Calculated properties

| formula | symmetry | system | theory | result | experiment |
|---|---|---|---|---|---|
| tetragonal lithium orthophosphate (Li3PO4) | I-42m, no. 121 | - | G0W0@r2SCAN | calculated excess of the least direct gap over the band gap by G0W0, before the exciton 0.62 eV | - |
| CrHf7N4 | Pm | - | PBEsol | formation energy -1.2 eV/atom | - |
| Ba2CuZrN3 | P4mm | - | r2SCAN | formation energy -1.0 eV/atom | - |
| cubic TcSi | P213, no. 198 | - | r2SCAN | density 7.84 g/cm³; energy above competing phases -17 meV/atom; cohesive energy 5.99 eV/atom; states at Fermi level 0.68 per eV per atom | density = 7.848 g/cm³ (X-ray) |
| orthorhombic SnTa | Pmmm, no. 47 | - | r2SCAN | formation energy 0.1 eV/atom | - |
| tetragonal Pd2FeMn | P4/mmm, no. 123 | (1 1 0) slab | r2SCAN | work function 4.3 eV | - |
| rhombohedral Os2Tc2Ti3Sb2 | R-3m, no. 166 | - | r2SCAN | formation energy -0.4 eV/atom | - |
| GdBrCl | R3m | - | r2SCAN+rVV10 | density 5.42 g/cm³; energy above competing phases 4 meV/atom; cohesive energy 4.56 eV/atom | - |
| tetragonal Pd6FeTm | P4/mmm, no. 123 | - | r2SCAN | volume 16 Å³/atom | - |
| rhombohedral ordered Mg0.5Hg0.5Se0.5S0.5 | R3m, no. 160 | - | derived from AFQMC on cohesion (with the RPA's size correction) | correlation contribution to the cohesive energy 1.14 eV per atom | - |
| trigonal MoSnBaO6 | P312, no. 149 | - | r2SCAN | density 5.27 g/cm³; energy above competing phases 166 meV/atom; cohesive energy 5.41 eV/atom | - |
| monoclinic TiFeO3F | Cc, no. 9 | - | r2SCAN+U | density 4.36 g/cm³ | TiFeO3F (rutile, P42/mnm): density = 4.39 g/cm³ (X-ray density, X-ray cell) |
| triclinic Ni3Si4O14 | P-1, no. 2 | - | r2SCAN+U | largest atomic moment 1.65 μB; magnetisation 0.00 T; lead of parallel spins over the best other order -11.3 meV per magnetic atom | - |
| CdAs | Pbca | (001) surface | r2SCAN | surface energy 0.5 J/m2 | - |
| ScBi3As4 | Pm | - | r2SCAN+rVV10 | formation energy -0.3 eV/atom | - |
| Mg2ZnTe3 | Cmc21 | (110) surface | r2SCAN | ionization potential 6.0 eV | - |